Computed values

[ωB97X-D3(BJ)] the gas-phase reaction HfCpCl3 + SiH3OSiOSiH3 → Hf(SiCl(OSiH3)2)CpCl2, second reactant: a molecular model of a twofold Si, which is a silylene; surface modeled: silica: r(Hf···Cl) in the product (cleaved bond) = 3.89 Å, MBO(Hf···Cl) for the cleaved bond in the product = 0.04, new Hf–Si bond length in the product = 2.68 Å, Mayer bond order (MBO) of the newly formed Hf–Si bond in the product = 0.87, new Si–Cl bond length in the product = 2.11 Å, Mayer bond order (MBO) of the newly formed Si–Cl bond in the product = 1.03
[ωB97X-D3(BJ)] the gas-phase reaction HfCp2Cl2 + SiH3OH → Hf(OSiH3)Cp2Cl + HCl, second reactant: a molecular model of a lone silanol, in its smallest model; surface modeled: silica: length of the reacting Hf–Cl bond in the first reactant = 2.41 Å, Mayer bond order of the first reactant's reacting hafnium–chlorine bond = 1.03, atomic charge of Hf in the first reactant from Hirshfeld population analysis = 0.51 e, reacting H-O bond distance in reactant 2 = 0.96 Å, BO_Mayer(H–O) of the reacting bond in reactant 2 = 0.94
[ωB97X-D3(BJ)] transition state (TS) of HfCl4(g) + cyclo[NHSiH2NHSiH2](g) → Hf(NHSiH2NHSiH2Cl)Cl3(g), singlet path; second reactant: a molecular model of a silazane ring of two Si; surface modeled: silicon nitride: length of the Hf-Cl bond being cleaved = 2.53 Å, Hf-Cl Mayer bond order (breaking bond) = 0.63, length of the Si-N bond being cleaved = 1.94 Å, Si-N Mayer bond order (breaking bond) = 0.70, bond-forming Hf···N distance = 2.18 Å, MBO(Hf···N) for the bond being formed = 0.64
[ωB97X-D3(BJ)] [HfCl4···Si(OCH3)(OSiH3)3]‡ transition state on the gas-phase pathway to Hf(CH3O)Cl3 + SiCl(OSiH3)3, singlet path; second reactant: a molecular model of a methoxy group; surface modeled: silica (remark: another of the model's groups binds in the highest saddle, which may lie too low): length of the Hf-Cl bond being cleaved = 2.65 Å, Hf-Cl Mayer bond order (breaking bond) = 0.49, length of the Si-O bond being cleaved = 1.76 Å, Si-O Mayer bond order (breaking bond) = 0.81, bond-forming Hf···O distance = 2.17 Å, MBO(Hf···O) for the bond being formed = 0.48
[ωB97X-D3(BJ)] gaseous HfCl2(OiPr)⁻, singlet, anion of: dichloro(isopropoxo)hafnium: Hf–Cl interatomic distance (central atom to ligand) = 2.407 Å, distance between the hafnium and oxygen atoms = 1.921 Å, angle Cl-Hf-Cl = 129 degrees, smallest angle between Hf–Cl and Hf–O bonds at the same Hf atom = 115 degrees, θ_max(Cl–Hf–O) = 116 degrees
[ωB97X-D3(BJ)] gas-phase reaction HfCpCl3 + Si(OH)(OSiH3)3 → Hf(OSi(OSiH3)3)CpCl2 + HCl, second reactant: a molecular model of a lone silanol; surface modeled: silica: length of the reacting Hf–Cl bond in the first reactant = 2.35 Å, Mayer bond order of the first reactant's reacting hafnium–chlorine bond = 1.10, atomic charge of Hf in the first reactant from Hirshfeld population analysis = 0.56 e, reacting H-O bond distance in reactant 2 = 0.96 Å, BO_Mayer(H–O) of the reacting bond in reactant 2 = 0.93
[ωB97X-D3(BJ)] gaseous HfCl(NMe2)2⁻, singlet, anion of: chlorobis(dimethylamido)hafnium: distance between the hafnium and chlorine atoms = 2.425 Å, Hf–N interatomic distance (central atom to ligand) = 2.065 Å, smallest angle between Hf–Cl and Hf–N bonds at the same Hf atom = 125 degrees, θ_max(Cl–Hf–N) = 129 degrees, angle N-Hf-N = 106 degrees
[ωB97X-D3(BJ)] the reactant complex of the gas-phase reaction HfCpCl3 + B(OH)(OSiH3)2 → Hf(OB(OSiH3)2)CpCl2 + HCl, singlet; second reactant: a molecular model of boron's hydroxyl; surface modeled: silica: distance between the Hf and Cl atoms whose bond is broken in the reaction = 2.41 Å, Mayer bond order of the Hf–Cl bond broken in the reaction = 0.95, distance between the H and O atoms whose bond is broken in the reaction = 0.97 Å, Mayer bond order of the H–O bond broken in the reaction = 0.86, r_Hf–O (bond formed during the reaction) = 2.37 Å, MBO of the Hf–O bond that forms in the reaction = 0.31
[ωB97X-D3(BJ)] gas-phase reaction HfCp2Cl2 + cyclo[NHSiH2NHSiH2] → Hf(NHSiH2NHSiH2Cl)Cp2Cl, second reactant: a molecular model of a silazane ring of two Si; surface modeled: silicon nitride: r(Hf···Cl) in the product (cleaved bond) = 4.30 Å, MBO(Hf···Cl) for the cleaved bond in the product = 0.03, new Hf–N bond length in the product = 2.09 Å, Mayer bond order (MBO) of the newly formed Hf–N bond in the product = 0.97, new Si–Cl bond length in the product = 2.08 Å, Mayer bond order (MBO) of the newly formed Si–Cl bond in the product = 1.06
[ωB97X-D3(BJ)] transition state of the gas-phase reaction HfCp2Cl2 + HOSiH2OSiH2OH → Hf(OSiH2OSiH2OH)Cp2Cl + HCl, singlet path; second reactant: a molecular model of a pair of neighbouring silanols; surface modeled: silica: length of the Hf-Cl bond being cleaved = 3.31 Å, Hf-Cl Mayer bond order (breaking bond) = 0.37, length of the H-O bond being cleaved = 1.04 Å, H-O Mayer bond order (breaking bond) = 0.68, bond-forming Hf···O distance = 2.19 Å, MBO(Hf···O) for the bond being formed = 0.49
[ωB97X-D3(BJ)] the product complex of the gas-phase reaction HfCl4 + Si(OSiH3)3 → HfCl3 + SiCl(OSiH3)3, doublet; second reactant: a molecular model of an E′ centre, which is a threefold Si with an unpaired electron; surface modeled: silica: distance between the Hf and Cl atoms whose bond is broken in the reaction = 3.63 Å, Mayer bond order of the Hf–Cl bond broken in the reaction = 0.05, r_Si–Cl (bond formed during the reaction) = 2.03 Å, MBO of the Si–Cl bond that forms in the reaction = 1.21
[ωB97X-D3(BJ)] reactant complex for the gas-phase reaction of HfCl4 with SiH3OSiOSiH3 to form Hf(SiCl(OSiH3)2)Cl3, singlet; second reactant: a molecular model of a twofold Si, which is a silylene; surface modeled: silica: distance between the Hf and Cl atoms whose bond is broken in the reaction = 2.50 Å, Mayer bond order of the Hf–Cl bond broken in the reaction = 0.68, r_Hf–Si (bond formed during the reaction) = 3.41 Å, MBO of the Hf–Si bond that forms in the reaction = 0.03, r_Si–Cl (bond formed during the reaction) = 2.55 Å, MBO of the Si–Cl bond that forms in the reaction = 0.46
[ωB97X-D3(BJ)] gaseous HfCl2(OEt)⁻, singlet, anion of: dichloro(ethoxo)hafnium: Hf–Cl interatomic distance (central atom to ligand) = 2.407 Å, distance between the hafnium and oxygen atoms = 1.919 Å, angle Cl-Hf-Cl = 128 degrees, smallest angle between Hf–Cl and Hf–O bonds at the same Hf atom = 115 degrees, θ_max(Cl–Hf–O) = 117 degrees
[ωB97X-D3(BJ)] reactant complex of the gas-phase reaction HfCpCl3 + Si(OH)(NH2)3 → Hf(OSi(NH2)3)CpCl2 + HCl, singlet; second reactant: a molecular model of a silanol on nitride; surface modeled: silicon nitride: distance between the Hf and Cl atoms whose bond is broken in the reaction = 2.51 Å, Mayer bond order of the Hf–Cl bond broken in the reaction = 0.87, distance between the H and O atoms whose bond is broken in the reaction = 0.97 Å, Mayer bond order of the H–O bond broken in the reaction = 0.90, r_Hf–O (bond formed during the reaction) = 2.35 Å, MBO of the Hf–O bond that forms in the reaction = 0.33
[ωB97X-D3(BJ)] reactant complex of the gas-phase reaction HfCpCl3 + SiF(OH)(OSiH3)2 → Hf(OSiF(OSiH3)2)CpCl2 + HCl, singlet; second reactant: a molecular model of a silanol beside a fluoride; surface modeled: silica: distance between the Hf and Cl atoms whose bond is broken in the reaction = 2.43 Å, Mayer bond order of the Hf–Cl bond broken in the reaction = 0.91, distance between the H and O atoms whose bond is broken in the reaction = 0.97 Å, Mayer bond order of the H–O bond broken in the reaction = 0.86, r_Hf–O (bond formed during the reaction) = 2.31 Å, MBO of the Hf–O bond that forms in the reaction = 0.35
[ωB97X-D3(BJ)] gaseous HfCl2(OH)⁺, singlet, cation of: dichloro(hydroxo)hafnium: Hf–Cl interatomic distance (central atom to ligand) = 2.270 Å, distance between the hafnium and oxygen atoms = 1.849 Å, angle Cl-Hf-Cl = 112 degrees, Cl–Hf–O valence angle = 112 degrees